Computed values

MgCu2-type BaRh<sub>2</sub> | r2SCAN meta-GGA | F<sub>vib</sub>(50 K) 17 meV per atom | F<sub>vib</sub>(100 K) 10 meV per atom | F<sub>vib</sub>(200 K) -19 meV per atom | F<sub>vib</sub>(298 K) -61 meV per atom | F<sub>vib</sub>(600 K) -232 meV per atom | F<sub>vib</sub>(1000 K) -519 meV per atom